Computed values

DFT-HSE06 gives the (1 1 0) facet of β-SiB₃ (outermost layer a half-occupied layer of B, subsurface Si and 2 B, from the bulk band edges) an electron affinity of 3.4 eV.

DFT-HSE06 predicts that the (1 0 0) facet of Cu₂CdSiSe₂S₂ (C2, monoclinic) (outermost layer a half-occupied layer of Cu, subsurface SeS, from the bulk band edges) has an electron affinity of 3.6 eV.

r²SCAN+rVV10 gives the (0001) facet of Gd₂(C₃H₂O₆)₃·6H₂O (R32, rhombohedral) (outermost layer 3 H, subsurface 3 H and 3 O, from the bulk band edges) an electron affinity of 2.2 eV.

DFT-HSE06 predicts that the (0 1 0) facet of Cs₃Au₂Br₁₁ (P2₁/c, monoclinic) (outermost layer Br, subsurface a half-occupied layer of Br, Br, Cs, Br, Br, Au, a half-occupied layer of Br and Cs, from the bulk band edges) has an electron affinity of 5.9 eV.

DFT-r2SCAN gives the (0 0 1) facet of BaW₂TeO₉ (P2₁, monoclinic) (outermost layer O, subsurface Te, from the bulk band edges) an electron affinity of 4.4 eV.

DFT-r2SCAN gives the (10-12) surface of InAlO3 (P63/mmc) (ending in half a plane of O over AlO, from the bulk band edges) an electron affinity of 5.1 eV.

DFT-r2SCAN predicts that the (1 1 0) facet of Ca₂PdO₄ (Pbam, orthorhombic) (outermost layer Ca, subsurface O and O, from the bulk band edges) has an electron affinity of 2.5 eV.

DFT-HSE06 gives the (1 1 0) facet of Al₈SbAs₇ (F4̄3m, cubic) (outermost layer Al₄SbAs₃, subsurface Al₄As₄, from the bulk band edges) an electron affinity of 4.0 eV.

DFT-r2SCAN predicts that the (0 1 0) facet of orthorhombic perovskite SrPbO₃ (outermost layer a half-occupied layer of O, subsurface Pb, from the bulk band edges) has an electron affinity of 4.8 eV.

DFT-r2SCAN gives the (0 0 1) facet of CuRhSnS₄ (Imma, orthorhombic) (outermost layer 2 S, subsurface 2 Sn, from the bulk band edges) an electron affinity of 4.6 eV.

DFT-r2SCAN gives the (001) surface of Fe2Se3S (Pm) (ending in Se over Fe and Se, from the bulk band edges) an electron affinity of 4.2 eV.

r²SCAN+U gives the (1 0 1̄) facet of Cs₂CrH₄F₁₀ (P2₁/c, monoclinic) (outermost layer H, subsurface F, F and F, from the bulk band edges) an electron affinity of 6.9 eV.

DFT-HSE06 predicts that the (1 2 0) facet of LiB₆C (Amm2, orthorhombic) (outermost layer LiB, subsurface 2 B, from the bulk band edges) has an electron affinity of 3.5 eV.

DFT-r2SCAN predicts that the (1 1 1) facet of Ca₂GaNbO₆ (C2/m, monoclinic) (outermost layer a half-occupied layer of O, subsurface a half-occupied layer of O and O, from the bulk band edges) has an electron affinity of 3.2 eV.

DFT-HSE06 predicts that the (1 0 5) facet of Mg₅Se₄S (Immm, orthorhombic) (outermost layer Mg₅Se₄S, subsurface Mg₅Se₄S, from the bulk band edges) has an electron affinity of 2.8 eV.

DFT-HSE06 predicts that the (1 1 0) facet of Ba₄Bi₂O (I4mm, tetragonal) (outermost layer a half-occupied layer of Ba, subsurface Ba₂Bi₂O, from the bulk band edges) has an electron affinity of 1.3 eV.